Calculated properties

With r²SCAN ΔSCF, we obtain for a Zn atom (neighbours O at 1.92, 1.95 and 1.99 Å; H at 1.63 Å; nearest metal Zn at 2.80 Å; 1.63 Å from the defect) at an O vacancy holding one H (charge -1; as H on metal; the missing O was bonded to 4 Zn; nearest metals Zn at 1.8 Å, Zn at 1.8 Å, Zn at 2.0 Å, Zn at 2.1 Å and Zn at 2.9 Å) in In-Zn-O in the amorphous phase (In:Zn at. ratio 1:2) (remark: not checked against measurements; a learned potential made the glass; it may ionize in a larger cell; metals trap two of the electrons, and in HSE06 such forms are almost never as stable as charge +1; without the cell's charged background, about 0.2 eV higher per unit of positive charge) a Zn 2p chemical shift in binding energy, referenced to the average of all Zn sites in the defect-free film of 0.11 eV.
With HSE06 ΔSCF on r²SCAN geometries, we obtain for a Zn atom (neighbours O at 1.93, 1.95, 2.08, 2.20 and 2.39 Å; nearest metal Zn at 2.95 Å; 2.58 Å from the defect) at interstitial H (charge +1; as a hydroxyl; nearest metals Zn at 2.6 Å, Ga at 2.8 Å, In at 2.8 Å, In at 2.8 Å and Ga at 2.9 Å) in amorphous oxide with a metal composition of In:Ga:Zn = 2:1:3 (remark: not checked against measurements; a learned potential made the glass; includes a lasting rearrangement of the glass; without the cell's charged background, about 0.2 eV higher per unit of positive charge) a Zn 2p chemical shift in binding energy, referenced to the average of all Zn sites in the defect-free film of 0.00 eV.
With LAK ΔSCF on r²SCAN geometries, we obtain for a Zn atom (neighbours O at 1.91, 1.93 and 2.02 Å; H at 1.82 Å; nearest metal Zn at 3.00 Å; 1.82 Å from the defect) at interstitial H (charge -1; as H on metal; nearest metals Zn at 1.8 Å, In at 2.0 Å, Zn at 2.0 Å, Ga at 3.1 Å and Zn at 3.6 Å) in amorphous oxide with a metal composition of In:Ga:Zn = 1:3:2 (remark: not checked against measurements; a learned potential made the glass; usually not the lowest form at this charge; includes a lasting rearrangement of the glass; without the cell's charged background, about 0.2 eV higher per unit of positive charge) a Zn 2p chemical shift in binding energy, referenced to the average of all Zn sites in the defect-free film of 0.05 eV.
Calculations on a Zn atom (neighbours O at 2.01, 2.01 and 2.02 Å; H at 1.75 Å; nearest metal Ga at 2.86 Å; 1.75 Å from the defect) at an O vacancy holding two H (charge 0; as two H on metals; the missing O was bonded to 1 Ga and 3 Zn; nearest metals Ga at 1.6 Å, Zn at 2.1 Å, Zn at 2.2 Å, Zn at 2.7 Å and Zn at 3.4 Å) in amorphous In-Ga-Zn oxide (In:Ga:Zn = 1:3:6) with LAK ΔSCF on r²SCAN geometries (remark: not checked against measurements; a learned potential made the glass) yield a Zn 2p chemical shift in binding energy, referenced to the average of all Zn sites in the defect-free film of 0.62 eV.
With r²SCAN ΔSCF, we obtain for a Zn atom (neighbours O at 1.87, 1.89 and 2.02 Å; nearest metal Zn at 2.65 Å; 2.58 Å from the defect) at interstitial H (charge +1; as a hydroxyl; nearest metals Zn at 2.2 Å, Ga at 2.3 Å, Zn at 2.4 Å, Zn at 2.6 Å and Ga at 2.6 Å) in Ga-Zn-O in the amorphous phase (Ga:Zn at. ratio 1:1) (remark: not checked against measurements; a learned potential made the glass; without the cell's charged background, about 0.2 eV higher per unit of positive charge) a Zn 2p chemical shift in binding energy, referenced to the average of all Zn sites in the defect-free film of 0.92 eV.
With HSE06 ΔSCF on r²SCAN geometries, we obtain for a Zn atom (neighbours O at 1.94, 1.97 and 2.09 Å; H at 1.66 Å; nearest metal Zn at 2.46 Å; 1.66 Å from the defect) at interstitial H (charge -1; as H on metal; nearest metals Zn at 1.7 Å, Zn at 1.7 Å, Zn at 2.6 Å, In at 2.6 Å and In at 3.3 Å) in In-Zn-O in the amorphous phase (In:Zn at. ratio 1:5) (remark: not checked against measurements; a learned potential made the glass; usually not the lowest form at this charge; without the cell's charged background, about 0.2 eV higher per unit of positive charge) a Zn 2p chemical shift in binding energy, referenced to the average of all Zn sites in the defect-free film of 0.51 eV.
With r²SCAN ΔSCF, we obtain for a Zn atom (neighbours O at 2.01, 2.01 and 2.04 Å; H at 1.68 Å; nearest metal Zn at 2.79 Å; 1.68 Å from the defect) at an O vacancy holding one H (charge +1; as H on metal; the missing O was bonded to 2 In and 2 Zn; nearest metals Zn at 1.9 Å, In at 2.1 Å, Zn at 2.6 Å, In at 3.0 Å and In at 3.6 Å) in In-Zn-O in the amorphous phase (In:Zn at. ratio 1:1) (remark: not checked against measurements; a learned potential made the glass; without the cell's charged background, about 0.2 eV higher per unit of positive charge) a Zn 2p chemical shift in binding energy, referenced to the average of all Zn sites in the defect-free film of 0.16 eV.
With HSE06 ΔSCF on r²SCAN geometries, we obtain for a Zn atom (neighbours O at 1.86, 1.95, 1.96 and 2.10 Å; nearest metal Zn at 2.62 Å; 2.49 Å from the defect) at interstitial H (charge +1; as a hydroxyl; nearest metals Zn at 2.4 Å, Zn at 2.5 Å, Zn at 2.6 Å, Zn at 2.8 Å and Zn at 2.8 Å) in Ga-Zn-O in the amorphous phase (Ga:Zn at. ratio 1:5) (remark: not checked against measurements; a learned potential made the glass; without the cell's charged background, about 0.2 eV higher per unit of positive charge) a Zn 2p chemical shift in binding energy, referenced to the average of all Zn sites in the defect-free film of -0.38 eV.